With PBEsol, we obtain for orthorhombic MnAlSi in Pnma (remark: doubtful) a directional harmonic mean hole mass ⟨1/mh*⟩⁻¹ of 1.177 mₑ.
With vdW-DF3-opt1, we obtain for a sheet of VSe2H in R3m (5 layers) (remark: doubtful) a valence band maximum below the vacuum level of 5.59 eV.
Calculations on a neutral N monovacancy in trigonal In2Al2NP3 in P3m1 (32-atom cell, chemical potentials of the pure elements) with PET-OMat-S (machine-learned potential) yield an E_f of 0.60 eV.
Calculations on an isolated sheet of hexagonal In2TeSe in P63mc (1-layer slab) with rev-vdW-DF2 yield an E_f of -0.31 eV per atom.
With PBEsol, we obtain for Al replacing Si in orthorhombic IrPtSi4 in Fddd (on 1 of 16 sublattice sites) a near-Fermi-level density of states (DOS, window half-width ≈ 0.4 eV) of 0.249 states/eV per atom.
With r²SCAN, we obtain for a neutral Fe monovacancy (next to 5 Ni and 7 Pt) in monoclinic Fe3Pt4PdNi4 in Pm (supercell of 24 atoms) a near-Fermi-level density of states (DOS, window half-width ≈ 0.4 eV) of 0.592 states/eV per atom, a spin polarization near EF of -42.52 %, a net spin magnetic moment per cell of 26.54 Bohr magnetons and a maximum site-projected spin moment of 3.368 Bohr magnetons.
With HSE06, we obtain for the cubic CaZrF6(001) surface in Fm-3m (12.8 Å thick film) a valence band maximum below the vacuum level of 10.99 eV.
With r2SCAN+SOC, we obtain for neutral Pt on the Ge site in cubic Pt7Ge in Fm-3m (supercell of 32 atoms) a near-Fermi-level density of states (DOS, window half-width ≈ 0.4 eV) of 1.045 states/eV per atom.
With TPSS, we obtain for MgWSe4 in P2/c (remark: doubtful: it includes the strain energy of another functional's geometry) an E_f of -0.45 eV per atom.
Calculations on the monoclinic Au3In2Sn(010) surface in P21/m (7.7 Å thick film) with MS-B86bl (remark: doubtful) yield a near-Fermi-level density of states (DOS, window half-width ≈ 0.2 eV) of 0.397 states/eV per atom.
Calculations on a sheet of AsSe2 in C2/m (5 layers) with r2SCAN+rVV10 yield an energy of cleavage of 0.35 J m-2.
With HSE06, we obtain for tetragonal ZrTiCu in P4/nmm a calculated band gap of 0.00 eV.